First-principles data

[DFT (r2SCAN)] Ni4AlGe3 in Im-3m, #229: calculated energy band gap = 0.00 eV
[hybrid DFT (HSE06)] hafnium silicon selenide in P4/nmm, #129: calculated energy band gap = 0.00 eV